DFT results

Formula; Symmetry; Theory; Result
Ba₇HfSn₆O₂₁; R-3, #148; HSE06; theoretical band gap 3.42 eV
elpasolite Cs₂NaSbCl₆; -; r2SCAN+rVV10; conduction-band effective mass 0.63 m_e
ScTa2C2N; P4/nmm; r2SCAN+rVV10; "ρ 11.11 g cm⁻³; energy relative to the most stable decomposition products 5 meV/atom; E_coh 8.08 eV atom⁻¹; total density of states (TDOS) at E_F 0.29 per eV per atom"
AcAlS3; P63/mmc; r²SCAN; "ρ 5.55 g cm⁻³; energy relative to the most stable decomposition products 149 meV/atom; E_coh 4.99 eV atom⁻¹"
K₂NiTe; Cmcm, #63; r²SCAN; ion-clamped dielectric constant 10.93
Mg₂RhPt; Fm-3m, #225; PBEsol; magnetic moment per atom 0.00 Bohr magnetons per atom
Ac₂OsTe; Fm-3m, #225; r²SCAN; magnetic moment per atom 0.00 Bohr magnetons per atom
Zr3TcOs2; P-3m1; PBEsol with the coupling to phonons; Sommerfeld constant γ 5.23 mJ/(mol K²)
Pb2OF2; P42/nmc; r²SCAN; theoretical direct gap E_g^dir 3.50 eV
LiScIn₂Cl₆; Fm-3m, #225; an optimally tuned hybrid (PBE-based, with a spin-orbit correction); theoretical band gap indirectness (E_dir − E_g) from the optimally tuned hybrid 0.00 eV
Cs3LiAg2Te3; P3m1; r2SCAN, of the electrons alone, at long wavelengths; "n_max − n_min 0.508; real part of the refractive index 2.348"
Zr2NS; P63/mmc; r²SCAN; volume 15.0 Å3/atom